gallium mononitride (GaN), H–Al defect pair (H_{i}–Al_{Ga}), charge -1, atom: Al with 1 H at 1.76 Å and 4 N at 1.92 to 1.99 Å, part of the defect by r²SCAN ΔSCF (remark: such values missed their lab check, which had only other elements) → Al 2p binding energy minus that of aluminum substituting for gallium in charge state 0 -0.63 eV, initial-state component of the Al 2p XPS chemical shift, referenced to aluminum substituting for gallium in the 0 charge state -0.54 eV, final-state component of the Al 2p CLS (vs. Al_Ga with q = 0) -0.09 eV
In-Zn-O in the amorphous phase (In:Zn at. ratio 1:2), H atom (neighbours Zn at 1.82 Å (which has 3 O), In at 1.95 Å (4 O), In at 2.17 Å (5 O); nearest O at 2.73 and 2.76 Å) at an O vacancy holding two H (charge +1; as two H on metals; the missing O was bonded to 2 In and 2 Zn; nearest metals Zn at 1.9 Å, In at 2.1 Å, In at 2.3 Å, Zn at 3.0 Å and Zn at 3.4 Å) by LAK on r²SCAN geometries (remark: a learned potential made the glass; this form is never the stable one in HSE06) → s-orbital spin population in the atom's PAW sphere 0.005 electrons
second transition state in the aqueous cleavage of the Si-N bond of SiH3-NHSiH3 (a cluster model of hydrogen-rich nitride or polysilazane) by water, 3 further explicit waters, in pure water, associative path; at this point: Si-O forms by B3LYP-D4/C-PCM → Si–N_LG distance (LG: leaving group) 1.919 Å, magnitude of the imaginary vibrational frequency 90 cm-1, interatomic distance r(Si-O) for the developing bond 2.910 Å, forming bond–leaving group bond angle 176 degrees
parallel bilayer of HfS2 on H-MoTe2 with its upper layer shifted 5/12 of the cell's long diagonal from AbA AbC stacking, sites lettered from the bottom, anions in capitals, strained to a common lattice, AbA BcA is at 1/3 by r²SCAN+rVV10 (remark: not checked against measurements; rough, as the gap is nearly or fully closed) → relative energy vs. AbA BcA stacking 11.50 meV per unit cell, interlayer separation measured between the facing planes of atoms 3.340 Å, electrostatic potential of the top vacuum region relative to the bottom one -119.8 mV
CdS (space group P63mc), I2 stacking fault on (0001) by r²SCAN with an RPA correction → planar fault energy 14.3 mJ/m²
amorphous In-Ga-Zn oxide (In:Ga:Zn = 1:3:6), O atom (neighbours Zn at 1.86 Å (which has 4 O), Zn at 1.90 Å (5 O), Zn at 1.92 Å (4 O)), defect-free, quenched sample 1, 1 eV broadening, energy scale calibrated to ZnO's measured peak by r²SCAN with a full core hole (remark: not checked against measurements; a learned potential made the glass) → absolute height of the 1st of 3 peaks in the oxygen K-edge absorption spectrum 0.92 Mb, σ_peak (O K-edge, 2nd of 3 peaks) 0.90 Mb, maximum cross-section of the 3rd of 3 peaks in the O K-edge absorption spectrum 0.49 Mb
amorphous In-Ga-Zn-O (In:Ga:Zn = 2:1:1), O atom (bonded to 3 In and 1 Zn; 2.47 Å from the defect) at an O vacancy holding one H (charge +1; as H on metal; the missing O was bonded to 3 In and 1 Zn; nearest metals In at 1.9 Å, In at 2.5 Å, Zn at 2.6 Å, In at 2.7 Å and In at 3.3 Å) by LAK on r²SCAN geometries (remark: such values missed their lab check; a learned potential made the glass; includes a lasting rearrangement of the glass) → C_Q(¹⁷O) -3.43 MHz
Ru(10-10) surface carrying 13.1 adsorbed oxygen atoms per nm², with no termination before adsorption, removal of one surface atom as RuO4(g), 0.92 nm² cell by rev-vdW-DF2//r²SCAN+rVV10 (remark: not checked against measurements; an upper bound; r2SCAN+rVV10's magnetism here may be an artefact) → ΔE_removal at the most favorable site found, with any ligands drawn from the surface 5.84 eV
copper replacing silicon at a (112)[1-10] symmetrical tilt boundary in C11b MoSi2, 4.89 solute atoms per nm² by r2SCAN → d_min(Cu-Si) 2.17 Å, d_min(Cu-Mo) 2.52 Å, Cu solute Bader net charge -0.36 e, extra boundary-normal displacement of the grains compared with the clean boundary (positive = expansion) -0.03 Å
low quartz (silicon(IV) oxide), Sn–Ge defect pair (Sn_{Si}–Ge_{Si}), charge 0, atom: O with 1 Ge at 1.74 Å and 1 Sn at 1.92 Å, 1.7 Å from the defect by r2SCAN → QTAIM atomic charge of O in the ground state -1.25 e, Δq_Bader(O) relative to the pristine bulk 0.38 e
amorphous RuO2 film on Ru(0001) bearing 3.8 OH/nm² (model of the native oxide on Ru), reaction [C4H9S]* + Ru(tmm)(CO)3 → [C4H9S]Ru(tmm)(CO)2* + CO (Ru(tmm)(CO)3 = tricarbonyl(trimethylenemethane)ruthenium) at a full inhibitor layer of butanethiol (bound by BuSH + OH* → C4H9S* + H2O; 3.8 per nm²), 1.57 nm² cell by rev-vdW-DF2//r²SCAN+rVV10 (remark: not checked against measurements; its electronic state is in doubt; one patch of a glass that a learned potential made) → ΔE‡ relative to the separated reactants 1.42 eV, activation energy Ea referenced to the adsorbed state 1.96 eV, energy of the adsorbed products relative to the separated reactants 1.38 eV, ΔEr for non-interacting reactants going to non-interacting products 1.47 eV
Cl-adsorbed InP(110) (θ = 10.9 Cl/nm², initially adsorbate-free surface), removal of one surface atom as InCl2(g), 1.47 nm² cell by RPBE//r²SCAN+rVV10 (remark: not checked against measurements; a rebuilt layer, which a real surface needn't reach; an upper bound) → ΔE_removal at the most favorable site found, with any ligands drawn from the surface 1.74 eV
nitrogen-on-oxygen substitutional defect in amorphous indium-gallium-zinc oxide (In:Ga:Zn molar ratio of 1:2:1), at an O site originally bonded to Ga at 1.84 Å, Ga at 1.93 Å, In at 2.10 Å, Zn at 2.30 Å by DD-PBE0 (remark: a learned potential made the glass; not checked against measurements, and a related check on crystals missed; a single hole may be bound too weakly; one site in one model) → effective electron–electron correlation energy U -1.18 eV
clean TiN(100), C atom (bonded to H, O and C, and to Ti of the surface) of intact adsorbed MeCHO, coverage 0.86 per nm² by RPBE ΔSCF on r²SCAN+rVV10 geometries (remark: its lab check passed, but had no case like this) → BE(C 1s) relative to the Fermi edge with single-line experimental calibration 284.51 eV
gaseous PH(NEt2), name: (diethylamido)hydridophosphorus by ωB97M-V//ωB97X-D3(BJ) (remark: not checked against measurements) → adiabatic IE 6.44 eV
the gas-phase reaction Al(CH3CH(CH3)O)Cl2 → Al(CH3CH(CH3)O)Cl + Cl by a collision-limit estimate on r²SCAN-D4//PBE0-D3(BJ) with Lindemann falloff (remark: not checked against measurements) → upper bound on the rate constant as log10(k/s⁻¹), 300 °C, 100 Pa N2 -26.8
P_Ni defect 2.1 Å beneath the Al/Ni-terminated (110) surface of NiAl by r²SCAN+rVV10 on rescaled rev-vdW-DF2 geometries (remark: the same calculation in rev-vdW-DF2 missed its lab check on pure metals) → substitution energy ΔE_sub (P source: PH3 gas minus 3/2 H2, Ni sink: bulk ferromagnetic Ni) 1.55 eV, segregation energy E_seg with respect to the same type of site at a depth of 4.2 Å (negative if this site is favoured) -0.69 eV
CHCHC* → CCHC* + H* on Rh(111) already carrying 2.0 × 10¹⁴ CN/cm², 1.01 nm² cell by harmonic transition-state theory on rev-vdW-DF2 (remark: this method missed its lab check on clean surfaces' barriers) → log10 k_fwd (s⁻¹) at 200 °C 5.6, log10 k_fwd (s⁻¹) at 300 °C 6.9, log10 k_fwd (s⁻¹) at 400 °C 7.9, log10 kb (s⁻¹ per site, unit coverages) at 300 °C 9.0
β-Si3N4(0001) surface terminated with 6.0 NH2 and 6.0 NH per nm², band of the wag of CH2 bonded to two C (one mode per cell) at the reacting site after the step N-H* + Si(nPr)Cl3 → N-Si(nPr)Cl2* + HCl, 1.5 nm² cell by PBEsol (remark: such values missed their lab check in r2SCAN+rVV10; the product may have lower forms) → harmonic vibrational wavenumber ν̃ 1307 cm-1
clean NiSi(010) (Pnma setting, b the shortest axis), N atom (in N2; bonded to N, and to Ni of the surface) of reacted N2O (split into N2 (on Ni) and O (on Si)), coverage 0.89 per nm² by RPBE ΔSCF on r²SCAN+rVV10 geometries (remark: its lab check passed, but had no case like this; the thin slab distorts; the surface is metastable, as it has a lower form; other products may be lower) → BE(N 1s) relative to the Fermi edge with single-line experimental calibration 400.28 eV
zinc-blende SiGe (space group F-43m), interstitial C, an ordered alloy, charge -1, Cs symmetry, atom: the defect's C, with 2 Si and 1 Ge as neighbours by r2SCAN → highest local vibrational mode (LVM) frequency with only this atom allowed to move 940 cm-1, Einstein wavenumber along the intermediate principal axis (all other atoms fixed) 684 cm-1, Einstein wavenumber along the softest principal axis (all other atoms fixed) 172 cm-1
nonpolar o-phase (Pbcn) HfO2 (100) film with 6 layers of metal ions and vacuum on both sides, indexed on a 4.9 × 5.7 × 5.2 Å cell, with 1 H2O taken up on each face per 30 Å² cell by r²SCAN+rVV10 (remark: this method missed its lab check) → surface energy per unit area (mean of both faces, relative to the crystal and free H2O at 0 K) 1.11 J/m^2, reaction energy per H2O taken up by the bare film (negative if exothermic) -2.292 eV
Si-N cleavage reaction in the SiN_x wet etch by aqueous NH3 (model cluster Si(NHSiH3)2(OH)-NHSiH3), 3 further explicit waters, etchant at 1 mol/L, associative path by LC-ωPBE-D3(BJ)/SMD//B3LYP-D4 (remark: this method missed its lab check; the change with temperature is unreliable; ωB97M-V's Si-N barriers are far below those from measured etch rates) → decadic logarithm of the Eyring–Polanyi rate per bond in s⁻¹ at 80 °C with etchant at 1 mol dm⁻³ -1.8
zinc-blende ZnS (space group F-43m), Ge on Zn's site, in its lowest form at each charge by r2SCAN (remark: not checked against measurements) → (+/2+) defect level above the top of the valence band 1.06 eV, shift per unit pressure of the (+2/+1) defect level measured from the valence band edge, ET − EV 0 meV/GPa, pressure coefficient of the (+2/+1) transition level relative to the conduction band, as depth below the CBM 59 meV/GPa
Ga-Zn-O in the amorphous phase (Ga:Zn at. ratio 1:2), O atom (of a hydroxyl; neighbours Zn at 2.02 Å (which has 4 O), Zn at 2.05 Å (5 O); H at 0.971 Å; 0.97 Å from the defect) at an O vacancy holding two H (charge +2; as one H on metal and a hydroxyl; the missing O was bonded to 1 Ga and 3 Zn; nearest metals Ga at 1.9 Å, Zn at 1.9 Å, Zn at 2.1 Å, Zn at 2.8 Å and Zn at 3.3 Å) by r2SCAN (remark: such values missed their lab check; a learned potential made the glass) → C_Q(¹⁷O) -6.32 MHz, ηQ 0.22
Si3H8/C54-TiSi2(111) (Si termination, Cl precoverage 10.3 nm⁻²), 1.36 nm² cell by r²SCAN+rVV10//rev-vdW-DF2 (remark: the same calculation in rev-vdW-DF2 missed its lab check on clean surfaces; the surface itself rearranges; the layer rearranges into a lower form than its reference; an adsorbed state may be short-lived; it may split as it lands; the layer has a lower arrangement that the search missed; may include a further rebuilding of the surface) → adsorption energy, with more negative values meaning stronger binding -0.34 eV
reaction HOCH2CH2OH(g) + e⁻ → HOCH2CH2O⁺(g, rearranged) + H⁻(g) + e⁻, parent molecule: ethylene glycol by CCSD(T)//ωB97X-D3(BJ) (remark: not checked against measurements) → Eth (thermochemical, 0 K) 10.26 eV
Cu (111), bare, reaction [C2H3O2]* + Hf(MeCp)2Me(OMe) → Me* + [C2H3O2]Hf(MeCp)2(OMe)* (Hf(MeCp)2Me(OMe) = methoxo(methyl)bis(methylcyclopentadienyl)hafnium) at a full inhibitor layer of acetic acid (bound by AcOH → C2H3O2* + ½ H2; 6.7 per nm²), less one molecule per cell,, 1.48 nm² cell, gas at 10 Pa by transition-state theory on r²SCAN+rVV10 (remark: not checked against measurements; an unconfirmed saddle; with estimated vibrations) → Arrhenius activation energy of the reaction from the adsorbed state at 250 °C 1.16 eV, log10(ν / s⁻¹) of the reaction out of the adsorbed state at 250 °C 11.6, log10(k/s⁻¹) from the adsorbed state at 250 °C 0.4, log10 of the reverse rate constant in s⁻¹ at 250 °C -2.7, log10 of the reaction probability per surface collision at 250 °C -12.0
rutile TiO2–GeO2 with (110) superlattice ordering, 2 and 1 cation planes in turn, stress-free, space group Cmmm, the ideal rutile cell's axes a ≤ b by LDA (remark: the same calculation in r2SCAN+rVV10 missed its lab check; undoped rutile TiO2 comes out much too soft) → a-axis soft-mode frequency 90 cm-1, soft-mode frequency along the b axis 90 cm-1, soft-mode frequency along the c axis 84 cm-1, relative weight of the soft mode in the phonon part of the permittivity (E ∥ a) 0.13, ratio of the soft-mode dielectric strength to the ionic permittivity along b 0.13, ratio of the soft-mode dielectric strength to the ionic permittivity along c 0.57
Y_Al substitution in the TiN(001)/amorphous Al2O3/TiN(001) sandwich containing 5.2 extra O per nm², 3.6 Å from the electrode's outer plane at interface 1, in the amorphous Al2O3, at a site bonded to 1 N + 5 O, 8.6×10¹³ per cm² by r2SCAN (remark: one site in one model; the defect moves or rebonds away from this site; includes a wider rearrangement of the stack; not checked against measurements) → formation energy at the electrode's Fermi level (against hcp Y and fcc Al) -2.30 eV
one Ti-for-Si substitution 4.2 Å deep in TaSi2(10-12) with Si termination by r²SCAN+rVV10 on rescaled rev-vdW-DF2 geometries (remark: the same calculation in rev-vdW-DF2 missed its lab check on pure metals) → Ti_Si defect formation energy with chemical potentials from solid Ti and solid Si 0.94 eV
rhombohedral diantimony tritelluride (space group R-3m, #166), P on the Sb site, in the growth that favours it most, with chemical potentials relative to the elements of 0 eV for P and -0.33 eV for Sb by r²SCAN+rVV10 with HSE06 band edges (remark: an unsure finite-size correction; not checked against measurements) → defect formation energy at the valence band maximum (q = 0) 0.61 eV, formation energy with the Fermi level at midgap 0.61 eV